{"compound": "CH3CH(CH3)OH on Mo(110) with 2.9 preadsorbed (CH3)3CN per nm²", "system": "1.75 nm² cell", "method": "RPBE//rev-vdW-DF2", "remark": "the same calculation in rev-vdW-DF2 missed its lab check on clean surfaces; the clean surface's cell may differ in width", "weakening of adsorption relative to the clean surface (positive if weaker) [eV]": 1.09}
{"compound": "HCO on Cl/Ru(0001) at an Cl precoverage of 5.9 atoms/nm²", "system": "1.02 nm² cell", "method": "r2SCAN+rVV10//rev-vdW-DF2", "remark": "the same calculation in rev-vdW-DF2 missed its lab check on clean surfaces; an adsorbed state may be short-lived", "weakening of adsorption relative to the clean surface (positive if weaker) [eV]": 0.28}
{"compound": "CH3OH coadsorbed with EtCp on Rh(211) (EtCp preadsorbed at 1.7 nm⁻²)", "system": "1.78 nm² cell", "method": "RPBE//rev-vdW-DF2", "remark": "the same calculation in rev-vdW-DF2 missed its lab check on clean surfaces; the clean surface's cell may differ in width", "weakening of adsorption relative to the clean surface (positive if weaker) [eV]": 0.18}